{"formula": "bare (111)-oriented copper surface", "case": "surface Cu atom (bonded to 9 Cu, and to In of the adsorbate; level with the adsorbate-free surface's top heavy atom; one of 3 alike) beside reacted InMe3 (split into CH3In (on Cu) and 2 × CH3 (on Cu)), coverage 1.14 per nm²", "xc": "r2SCAN+rVV10", "remark": "other products may be lower", "shortest bond length Cu-Cu [Å]": 2.45, "longest bond length Cu-Cu [Å]": 2.58, "bond length Cu-In (to the adsorbate) [Å]": 2.54}